DFT results

According to rev-vdW-DF2, the band of the symmetric C-H stretch of CH2 bonded to two C (one mode per cell) at the reacting site before the step O-H* + O-Ru(EtCp)* → (O)2Ru* + EtCpH (earlier: Ru(EtCp)(dmpd) binds at O-H and loses dmpd as Hdmpd; dmpd = 2,4-dimethylpentadienyl) on a-SiO2 with 4.1 surface OH sites per nm² (1.5 nm² cell) (remark: not checked against measurements; one small patch, and a learned potential made the glass) has an infrared intensity (per cell, field normal to the surface) of 4.9 km/mol.
At the PBEsol level, the band of the Si-As stretch of AsH2 bonded to Si (mixed with the motion of the slab's own bonds; one mode per cell) at the reacting site after the step AsH3(g) → AsH2* + H* (at the two atoms of one dimer (bare Si and bare Sn)) on clean Si(001)-2×1 (2.4 nm² cell) (remark: not checked against measurements; the product may have lower forms; less sure, as it couples to atoms that were held; rough, from few k-points) shows an infrared intensity (per cell, summed over both in-plane directions) of 49 km/mol.